First-principles data

## interstitial H near the interface of Al2O3 on As-terminated In0.5Ga0.5As(001), defect 1.3 Å deep in In0.5Ga0.5As from its bottom As-terminated (001) face (interface 2, with Al2O3), +1 state bonded to 1 As, -1 state to 1 As
HSE results
remark: one site in one model; one charge is only metastable; a charge may be bound only by the small cell; this method missed its lab check
transition level above valence band of In0.5Ga0.5As (+1/0): 0.78 eV
transition level below conduction band of In0.5Ga0.5As (+1/0): -0.26 eV
transition level above valence band of amorphous Al2O3 (+1/0): 4.35 eV
transition level below conduction band of amorphous Al2O3 (+1/0): 1.08 eV